Li₂AgSb in Fm3̄m was studied in PET-MAD-S 1.6 (machine-learned potential), where its formation energy equals -0.4 eV atom⁻¹. Within revPBE+D3(BJ), AgTe₃ in Im3̄m (remark: doubtful: it includes the strain energy of another functional's geometry) is found to have a formation energy of 0.0 eV atom⁻¹. Within DFT (r2SCAN), molybdenum diphosphide in P6₃/mmc is found to have a formation energy of 0.3 eV atom⁻¹. TlIn in R3̄m was studied in DFT (PBEsol), where its formation energy equals 0.0 eV atom⁻¹. Ag₆ZnTl in P4/mmm was studied in PET-OMAD-S (machine-learned potential), where its formation energy equals 0.0 eV atom⁻¹. potassium pyrovanadate in C2/m was studied in PBE+U, where its formation energy equals -2.4 eV atom⁻¹. Pd₂AuHg in Fm3̄m was studied in SevenNet-l3i5 (machine-learned potential), where its formation energy equals -0.2 eV atom⁻¹. HfSn₂SiO₈ in C2/m was studied in DFT (PBEsol), where its formation energy equals -2.4 eV atom⁻¹. VMoGe₄ in Pmc2₁ was studied in rSCAN, where its formation energy equals -0.1 eV atom⁻¹. Within DFT (PBEsol), CdAgCu in Imma is found to have a formation energy of 0.0 eV atom⁻¹. TaNb₂C₃ in Cm was studied in MS2 (remark: doubtful: it includes the strain energy of another functional's geometry), where its formation energy equals -0.5 eV atom⁻¹. LuPdGe in P6₃mc was studied in DFT (r2SCAN), where its formation energy equals -0.9 eV atom⁻¹.